Computed values

Formula  Space group  Functional  Result
W3MoS7Se  P3m1  GFN1-xTB (tight binding)  calculated largest gap near E_F 0.337 eV; calculated energy gap between occupied and unoccupied states 0.337 eV
TaMo2S5Se  Cm  PBE+D3(BJ)  density of states N(E) averaged over approximately E_F ± 0.2 eV 0.321 states/eV per atom